1. trigonal Mn3Si2Se6 in P-31c: r²SCAN magnetic moment 0.45 μB per atom
2. tetragonal ZnCdGe2P4 in I-4: r²SCAN magnetic moment 0.00 μB per atom
3. orthorhombic Co6Mn5As in Cmmm: r²SCAN magnetic moment 1.83 μB per atom
4. triclinic Zr5Mg2O12 in P-1: r²SCAN magnetic moment 0.00 μB per atom
5. rhombohedral Sn4Au2Pt in R-3m: r²SCAN+rVV10 magnetic moment 0.00 μB per atom
6. LiNbO3-type SnZnO3: r²SCAN+rVV10 magnetic moment 0.00 μB per atom
7. ilmenite-type TlSbO3 in R-3: HSE06+D3 magnetic moment 0.00 μB per atom
8. tetragonal In4NiMg in P4/mmm: r²SCAN+rVV10 magnetic moment 0.00 μB per atom
9. Sr4NiZn3 in Pm: r²SCAN (remark: the magnetic order is undecided) magnetic moment 0.01 μB per atom
10. rhombohedral InZnPS in R3m: r²SCAN magnetic moment 0.00 μB per atom
11. monoclinic NiNb2Si2 in C2/m: r²SCAN magnetic moment 0.00 μB per atom
12. orthorhombic Ac3NaSe4 in Cmmm: r²SCAN+rVV10 magnetic moment 0.00 μB per atom
13. orthorhombic LiClO4 in Cmcm: r²SCAN+rVV10 magnetic moment 0.00 μB per atom
14. orthorhombic GeS in Pnma: r²SCAN+D4 magnetic moment 0.00 μB per atom
15. hexagonal Pd6TaHf in P63/mmc: r²SCAN magnetic moment 0.00 μB per atom
16. Hf2ZrC2 in C2/m: r²SCAN magnetic moment 0.00 μB per atom